Computed values

cubic Y2O3 [Ia-3, no. 206], Si_Y–Zr_Y center, charge -2, Y position with CN 6 and d(Y–O) = 2.25–2.33 Å, plus Y position with CN 6 and d(Y–O) = 2.28 Å; r²SCAN (remark: such values missed their lab check, which had only other elements); initial-state Y 3d core-level shift ΔE_B with respect to the perfect crystal for the atom at 2.9 Å from the defect centre: -0.24 eV; initial-state Y 3d core-level shift ΔE_B with respect to the perfect crystal for the atom at 3.3 Å from the defect centre: -0.62 eV; initial-state Y 3d core-level shift ΔE_B with respect to the perfect crystal for the atom at 3.8 Å from the defect centre: -0.66 eV; initial-state Y 3d core-level shift ΔE_B with respect to the perfect crystal for the atom at 4.1 Å from the defect centre: -0.89 eV; initial-state Y 3d core-level shift ΔE_B with respect to the perfect crystal for the atom at 4.4 Å from the defect centre: -0.58 eV